Simulation summary

Formula, Space group, Case, Theory, Remark, Result
AlSiS₃, "R3̄, #148", temperature: 300, HSE06+D3, -, lattice thermal conductivity in its best direction at 300 K by the Boltzmann equation in HSE06 23.17 W/(m K); mean lattice thermal conductivity with one isotope of each element at 300 K by the Boltzmann equation in HSE06 16.96 W/(m K); share of the heat-carrying phonons' scattering that is by four-phonon collisions at 300 K by the Boltzmann equation in HSE06 3.5 %; free path beyond which half of the heat is carried at 300 K by the Boltzmann equation in HSE06 69.0 nm; lattice thermal conductivity along a at 300 K by the Boltzmann equation in HSE06 23.17 W/(m K); lattice thermal conductivity along b at 300 K by the Boltzmann equation in HSE06 23.17 W/(m K)
gamma-MgH₂, -, -, HSE, -, computed band gap 4.7 eV
YAl(BO₃)₂, "R3̄, #148", -, r²SCAN, -, bulk modulus 182 GPa
Lu₃C₂, "P3̄m1, #164", -, r2SCAN+D4, the magnetic order is undecided, largest atomic moment 0.07 μB; magnetisation 0.12 T; size of the spin polarisation at Fermi level 40 %
Ba₆CeO₈ (311) surface, "Fm3̄m, #225", -, r²SCAN, -, surface energy 0.7 J/m2
LiFeAs, "P4/nmm, #129", -, r²SCAN, -, magnetic moment 0.0 μB/atom
ScZrTc₄, "P6₃mc, #186", -, r²SCAN, -, volume 17 Å³/atom
KBa₂SrTi₂Ta₂O₁₂, "P4̄m2, #115", -, r²SCAN, -, formation energy -3.3 eV/atom
BaSr2Ta2Si2N8, Pca21, temperature: 300, Boltzmann equation in r2SCAN, -, "mean width of the phonons, as a share of their frequency, in r2SCAN at 300 K 4.7 %; share of the lattice thermal conductivity that is tunnelling between modes at 300 K by the Boltzmann equation in r2SCAN 58.93 %"
Si₃As₄O₁₂ (101̄4) surface, "R3c, #161", -, r2SCAN+rVV10, -, surface energy 0.5 J/m2
LaNiC₂ (211) surface, "Amm2, #38", spin polarisation off, r²SCAN, -, surface energy 1.4 J/m2
Zr₂TaBeB₅, "P3m1, #156", -, r²SCAN, -, resistivity at 300 K of a square wire 8 nm wide in r2SCAN 34.7 μΩ cm